{"formula": "Ge (germanium)", "case": "v_{Ge} center, at the measured lattice, charge -1, spin 1/2, about Cs symmetry, nucleus: Ge with 3 Ge at 2.51 to 2.53 Å, 3.35 Å from the atom with the most spin", "xc": "DD-PBE0 on HSE06 geometries", "remark": "probably depends on the cell's size; sensitive to the k-mesh; rough, as it's sensitive to the k-mesh; the isotropic part lacks core polarization", "isotropic ⁷³Ge hyperfine constant [MHz]": -9.43, "⁷³Ge axial hyperfine parameter b (defined by A∥ = a + 2b) [MHz]": 0.13}
{"formula": "quartz-type germanium oxide", "case": "v_{O}-v_{O} complex, charge +1, spin 1/2, about C1 symmetry, nucleus: Ge with 2 O at 1.78 Å and 1 Ge at 2.56 Å, with the most spin", "xc": "HSE06", "remark": "this charge is never the stable one; the isotropic part lacks core polarization", "isotropic ⁷³Ge hyperfine constant [MHz]": -392, "⁷³Ge axial hyperfine parameter b (defined by A∥ = a + 2b) [MHz]": -21.7}
{"formula": "zinc-blende SiGe", "sg": "F-43m", "case": "vacancy of Ge, an ordered alloy, charge -3, spin 1/2, about C2v symmetry, nucleus: Ge with 4 Si at 2.41 to 2.56 Å, 2.56 Å from the atom with the most spin, mean of 2 alike", "xc": "r2SCAN on HSE06 geometries", "remark": "a lower, rearranged state exists; the state is in doubt; the isotropic part lacks core polarization", "isotropic ⁷³Ge hyperfine constant [MHz]": -53.1, "⁷³Ge axial hyperfine parameter b (defined by A∥ = a + 2b) [MHz]": -3.34}
{"formula": "AlN (aluminium nitride)", "case": "Ge_{N} center, charge +2, spin 3/2, about C3v symmetry, nucleus: Ge with 4 Al at 2.40 to 2.44 Å, part of the defect and with the most spin", "xc": "HSE06", "remark": "the isotropic part lacks core polarization", "isotropic ⁷³Ge hyperfine constant [MHz]": 5.13, "⁷³Ge axial hyperfine parameter b (defined by A∥ = a + 2b) [MHz]": 0.32}